Computed values

K2PdU3O12 [#166]
functional: r2SCAN meta-GGA
nearest-neighbour Pd–O distance: 1.97 Å
nearest-neighbour U–O distance: 1.99 Å
nearest-neighbour K–O distance: 3.13 Å

Ti3RhPdIn3 [#174]
functional: r2SCAN meta-GGA
nearest-neighbour Ti–Rh distance: 2.61 Å
nearest-neighbour Ti–Pd distance: 2.77 Å
nearest-neighbour Pd–In distance: 2.81 Å

RbLiLu2O4 [#63]
functional: r2SCAN meta-GGA
nearest-neighbour Li–O distance: 1.90 Å
nearest-neighbour Lu–O distance: 2.19 Å
nearest-neighbour Rb–O distance: 2.85 Å

La2Zn4GaGe3 [P-4m2]
functional: r2SCAN meta-GGA
nearest-neighbour Zn–Ge distance: 2.45 Å
nearest-neighbour Zn–Ga distance: 2.55 Å
nearest-neighbour La–Zn distance: 3.33 Å

LaPdGe2 [#63]
functional: r2SCAN meta-GGA
nearest-neighbour Pd–Ge distance: 2.47 Å
nearest-neighbour La–Ge distance: 3.30 Å

Y3Zn2Al4 [#12]
functional: r2SCAN meta-GGA
nearest-neighbour Zn–Al distance: 2.56 Å
nearest-neighbour Y–Al distance: 3.08 Å

La2Pd4CuSb3 [P-4m2]
functional: r2SCAN meta-GGA
nearest-neighbour Pd–Cu distance: 2.58 Å
nearest-neighbour Pd–Sb distance: 2.58 Å
nearest-neighbour La–Sb distance: 3.43 Å

Ag7NbS6 [#1]
functional: r2SCAN meta-GGA
nearest-neighbour Nb–S distance: 2.28 Å
nearest-neighbour Ag–S distance: 2.48 Å

PdCu6Au5 [#71]
functional: r2SCAN meta-GGA
nearest-neighbour Cu–Au distance: 2.66 Å
nearest-neighbour Pd–Cu distance: 2.67 Å

Sr2AgBi [P4/mmm]
functional: r2SCAN+rVV10
nearest-neighbour Sr–Ag distance: 3.46 Å
nearest-neighbour Sr–Bi distance: 3.46 Å

YMg2Ag2 [#139]
functional: r2SCAN meta-GGA
dNN(Ag–Ag): 2.68 Å
nearest-neighbour Mg–Ag distance: 2.78 Å
nearest-neighbour Y–Ag distance: 3.24 Å

Ba2MnPdO6 [#166]
functional: r2SCAN+U
nearest-neighbour Mn–O distance: 1.91 Å
nearest-neighbour Pd–O distance: 2.00 Å
nearest-neighbour Ba–O distance: 2.81 Å

ScTe5 [#63]
functional: r2SCAN+rVV10
dNN(Te–Te): 2.71 Å
nearest-neighbour Sc–Te distance: 2.97 Å

Fe4Pd15Ag [#123]
functional: r2SCAN meta-GGA
nearest-neighbour Fe–Pd distance: 2.66 Å
dNN(Pd–Pd): 2.71 Å
nearest-neighbour Pd–Ag distance: 2.75 Å

Li4FeSnO6 [#5]
functional: r2SCAN+U
nearest-neighbour Fe–O distance: 1.86 Å
nearest-neighbour Li–O distance: 2.03 Å
nearest-neighbour Sn–O distance: 2.04 Å

CsNaAgH3 [#11]
functional: r2SCAN meta-GGA
nearest-neighbour Ag–H distance: 1.70 Å
nearest-neighbour Na–H distance: 2.40 Å
nearest-neighbour Cs–H distance: 2.90 Å

Li2PbRh2O6 [#12]
functional: r2SCAN meta-GGA
nearest-neighbour Li–O distance: 2.01 Å
nearest-neighbour Rh–O distance: 2.04 Å
nearest-neighbour Pb–O distance: 2.17 Å

KAg2ScCl6 [#146]
functional: r2SCAN+rVV10
nearest-neighbour Sc–Cl distance: 2.50 Å
nearest-neighbour Ag–Cl distance: 2.67 Å
nearest-neighbour K–Cl distance: 2.98 Å

Zr4VFe5 [#123]
functional: r2SCAN meta-GGA
nearest-neighbour V–Fe distance: 2.62 Å
nearest-neighbour Zr–Fe distance: 2.74 Å

Mn2RhPt [#123]
functional: r2SCAN meta-GGA
nearest-neighbour Mn–Pt distance: 2.69 Å
nearest-neighbour Mn–Rh distance: 2.69 Å

ScIr6Ga5 [Immm]
functional: r2SCAN meta-GGA
nearest-neighbour Ir–Ga distance: 2.60 Å
nearest-neighbour Sc–Ir distance: 2.70 Å

LaY2Co2B2N3 [#139]
functional: r2SCAN meta-GGA
nearest-neighbour B–N distance: 1.50 Å
nearest-neighbour Co–B distance: 2.06 Å
nearest-neighbour La–N distance: 2.50 Å
nearest-neighbour Y–N distance: 2.50 Å

LiCu3HfS4 [#215]
functional: r2SCAN meta-GGA
nearest-neighbour Hf–S distance: 2.37 Å
nearest-neighbour Cu–S distance: 2.40 Å
nearest-neighbour Li–S distance: 2.46 Å

BaIn11Ga [#12]
functional: r2SCAN meta-GGA
nearest-neighbour In–Ga distance: 2.97 Å
dNN(In–In): 3.05 Å
nearest-neighbour Ba–In distance: 3.79 Å

MgMnGaO4 [P4122]
functional: r2SCAN+U
nearest-neighbour Ga–O distance: 1.86 Å
nearest-neighbour Mn–O distance: 1.95 Å
nearest-neighbour Mg–O distance: 2.02 Å

Ce4PuS10 [#87]
functional: r2SCAN meta-GGA
nearest-neighbour Pu–S distance: 2.81 Å
nearest-neighbour Ce–S distance: 2.83 Å

CaCoNi [#74]
functional: r2SCAN meta-GGA
dNN(Co–Co): 2.44 Å
nearest-neighbour Co–Ni distance: 2.56 Å
nearest-neighbour Ca–Ni distance: 2.91 Å

Tl2NpO2F4 [#12]
functional: r2SCAN meta-GGA
nearest-neighbour Np–O distance: 1.79 Å
nearest-neighbour Np–F distance: 2.18 Å
nearest-neighbour Tl–F distance: 2.73 Å

Nb3Mo3AlSn [#146]
functional: r2SCAN meta-GGA
nearest-neighbour Nb–Mo distance: 2.50 Å
nearest-neighbour Mo–Al distance: 2.84 Å
nearest-neighbour Nb–Sn distance: 2.87 Å

Cs2PdH2 [#58]
functional: r2SCAN+rVV10
nearest-neighbour Pd–H distance: 1.68 Å
nearest-neighbour Cs–H distance: 3.03 Å

BaMg2Sn2O7 [#139]
functional: r2SCAN meta-GGA
nearest-neighbour Sn–O distance: 2.02 Å
nearest-neighbour Mg–O distance: 2.09 Å
nearest-neighbour Ba–O distance: 2.93 Å

C17H11NdO11 [P-1]
functional: r2SCAN+rVV10
nearest-neighbour H–O distance: 0.98 Å
nearest-neighbour H–C distance: 1.08 Å
nearest-neighbour C–O distance: 1.23 Å
dNN(C–C): 1.39 Å
nearest-neighbour Nd–O distance: 2.36 Å